Al3Ga2P8Sc3 (Cmm2, No. 35), ε_biax = +1.6% in the (001) plane; r2SCAN (remark: doubtful); hole eff. mass (directional harmonic avg.): 1.553 mₑ
O6Pb2WZn (Fm-3m, No. 225); PBEsol (remark: doubtful); hole eff. mass (directional harmonic avg.): 0.487 mₑ
Cl2GeH2 (C2/m, No. 12); MS0 (remark: doubtful); hole eff. mass (directional harmonic avg.): 3.644 mₑ
ordered Zn0.5Mg0.5Se (P1, No. 1); PBEsol; hole eff. mass (directional harmonic avg.): 0.359 mₑ; energy difference ΔE with respect to the Pmc21 ordered configuration: 2.830 meV/atom
Br4Cd2I4PbSn (P-1, No. 2), ε_biax = +2.25% in the (100) plane; r2SCAN+rVV10+SOC (remark: doubtful); hole eff. mass (directional harmonic avg.): 1.273 mₑ
As3N5 (C2/c); PBEsol; hole eff. mass (directional harmonic avg.): 0.967 mₑ; Hill shear modulus: 43.98 GPa; polycrystalline Young's modulus (Hill): 112.7 GPa; Hill-averaged Poisson ratio: 0.281; longitudinal sound velocity vl (polycrystalline): 6.039 km/s
C2SiZr (P3m1, No. 156); PBEsol; hole eff. mass (directional harmonic avg.): 0.260 mₑ
Sc4InAl2N7 (R-3m); PBEsol; hole eff. mass (directional harmonic avg.): 0.606 mₑ
NbO4Sc (I41/a, No. 88); r2SCAN; hole eff. mass (directional harmonic avg.): 1.848 mₑ; total-energy difference E − E_P-4m2: -110.8 meV/atom
C4H6N2S2Sn (Pmmn), at 1 GPa; rVV10 (remark: doubtful); hole eff. mass (directional harmonic avg.): 3.231 mₑ
BaBi2O4 (R-3m, No. 166); vdW-DF2; hole eff. mass (directional harmonic avg.): 1.064 mₑ; Hill shear modulus: 16.82 GPa; polycrystalline Young's modulus (Hill): 46.15 GPa; C11: 97.15 GPa; C12: 76.53 GPa
Cl6HgRbTl (P312, No. 149); r2SCAN (remark: doubtful); hole eff. mass (directional harmonic avg.): 4.235 mₑ
cubic Br6K2Sn (Fm-3m, No. 225); LDA (remark: doubtful); hole eff. mass (directional harmonic avg.): 1.105 mₑ
AuCN (P6mm, No. 183); r2SCAN (remark: doubtful); hole eff. mass (directional harmonic avg.): 2.206 mₑ
AlAs2B5N4 (R3, No. 146); LDA; hole eff. mass (directional harmonic avg.): 0.446 mₑ
C2N2S (Cmce, No. 64); PBEsol; hole eff. mass (directional harmonic avg.): 2.150 mₑ
SrZrTi2O7 (C2); r2SCAN-L (remark: doubtful); hole eff. mass (directional harmonic avg.): 3.302 mₑ
PbSiO3 (Pmmn); LDA (remark: doubtful); hole eff. mass (directional harmonic avg.): 1.651 mₑ
AsB4P3 (I-42m, No. 121); GFN1-xTB (tight binding); hole eff. mass (directional harmonic avg.): 0.227 mₑ; Hill shear modulus: 132.8 GPa; polycrystalline Young's modulus (Hill): 311.6 GPa; C11: 297.1 GPa; C12: 89.69 GPa
Mg2O6SiZr (R3, No. 146); r2SCAN (remark: doubtful); hole eff. mass (directional harmonic avg.): 3.230 mₑ
Bi2NiRuTi2 (I-42d, No. 122); mBJ; hole eff. mass (directional harmonic avg.): 0.724 mₑ
CH4 (I-43m, No. 217), under 1 GPa; non-SCC DFTB+LJ (tight binding) (remark: doubtful); hole eff. mass (directional harmonic avg.): 7.054 mₑ
GeSi5 (P2/c, No. 13), +3% biaxial strain parallel to (001), zero out-of-plane strain; GFN1-xTB (tight binding); hole eff. mass (directional harmonic avg.): 0.310 mₑ; strain energy: 20.30 meV/atom; mean biaxial stress (tension positive): 4.357 GPa
Cd2S2SeZn (Imm2, No. 44); PBEsol; hole eff. mass (directional harmonic avg.): 0.262 mₑ